Formula	Symmetry	Case	Method	Remark	ΔEf [eV]
Ge3N4	I-43d	neutral N-site vacancy, 28-atom cell, N-rich	DFT-PBEsol	-	2.58
ordered Cd0.5Zn0.5Al2O4	F-43m	neutral Al-site vacancy, 28-atom cell, from the pure elements	revTPSS	doubtful: it includes the strain energy of another functional's geometry	11.36
SnRb2Br3Cl3	Fmm2	neutral Sn-site vacancy, 36-atom cell, from the pure elements	PET-OMat-S (machine-learned potential)	-	5.02
ordered CdS0.5Se0.5	P3m1	neutral Se-site vacancy, 36-atom cell, from the pure elements	DFT-PBEsol	-	2.37